Simulation summary

According to ωB97M(2) with measured sublimation enthalpies, the reaction Rh(hfac)(CO)2(g) + 5/2 chd(g) → Rh(s) + 5/2 C6H6(g) + 2 CF3CHO(g) + 2 CO(g) + CH4(g) (chd: 1,3-cyclohexadiene, hfac: hexafluoroacetylacetonate) (remark: the same calculation in ωB97M-V missed its lab check) has a reaction enthalpy at 298 K of -0.23 eV.
At the r2SCAN + Landauer transport level, the bcc Mo(110)/F/bcc Mo(110) junction with 7.1 F atoms per nm² (listed from the bottom up, close-packed rows parallel) (remark: this method missed its lab check on sharp joins of pure metals; an idealized interface) shows an areal resistance of 0.757 fΩ m², a R̄ of 46.7 % and a Landauer conductance per unit area of 0.6172 ×10¹⁵ S/m².
According to ωB97M-V//ωB97X-D3(BJ), gas-phase BiI3 fragmenting into BiI2 and atomic iodine (remark: not checked against measurements) has a ΔE_diss(0 K) of 1.78 eV.
At the transition-state theory on r2SCAN+rVV10 level, the reaction C3H9OSi* + H2O → C3H10OSi + OH* at a full inhibitor layer of (dimethylamino)trimethylsilane (bound by SiMe3(NMe2) + H* → SiC3H9* + C2H7N; 2.7 per nm²) on amorphous MoO3 slab with a surface OH density of 4.1 per nm², modeling the native oxide on molybdenum (1.46 nm² cell, gas at 10 Pa) (remark: this method missed its lab check on layers' densities and losses; a higher saddle may lie on the way; one patch of a glass that a learned potential made) shows an Arrhenius activation energy for reaction from the adsorbed state (250 °C) of 0.49 eV, a log10 of the prefactor of the reaction from the adsorbed state in s⁻¹ at 250 °C of 11.9, a log10 of the surface reaction rate constant relative to the adsorbed state, k in s⁻¹, T = 250 °C of 7.2, a log10 of the rate constant of the reverse reaction in s⁻¹ at 250 °C of 10.7 and a log10 of the reactive uptake coefficient at 250 °C of -5.4.
According to HSE06 hybrid DFT, O vacancy near the amorphous Al2O3/amorphous SiO2 interface (4.1 Å into the amorphous Al2O3 from interface 2, at a site bonded to 3 Al) (remark: one site in one model) has a total spin magnetic moment (q = 0) of 0.00 μ_B and a minimum Al–Al distance across the vacancy (q = 0) of 2.68 Å.
At the r2SCAN + SOC + Boltzmann transport with a constant mean free path level, Pd3Te2 (Cmcm, no. 63) (r2SCAN structure, axes a < c < b) (remark: not checked against measurements) shows a transverse orbital magnetoresistance Δρ/ρ at Bλ = 100 T nm (averaged over three axes) of 2.9 %, a transverse orbital magnetoresistance Δρ/ρ at Bλ = 1000 T nm (averaged over three axes) of 72 %, an orbital Δρ/ρ (B ∥ I, three-axis average, Bℓ = 100 T nm) of 1.3 % and an orbital Δρ/ρ (B ∥ I, three-axis average, Bℓ = 1000 T nm) of 22 %.
At the r2SCAN with semicore states level, a Zn atom (bonded to 5 O at 2.01 to 2.16 Å) (the higher in coupling of 2 such) in amorphous indium gallium zinc oxide with an atomic ratio of In:Ga:Zn = 1:3:6 (defect-free, quenched sample 4) (remark: such values missed their lab check; a learned potential made the glass) shows a C_Q (e²qQ/h) of ⁶⁷Zn of 17.1 MHz.
At the scalar-relativistic Hartree-Fock level, an isolated neutral Zn–Rh atom pair (lowest electronic state found, spin-unrestricted) (remark: unlike r2SCAN's) shows a Nα − Nβ at R = 2 Å of 3 and a Nα − Nβ at R = 2.2 Å of 3.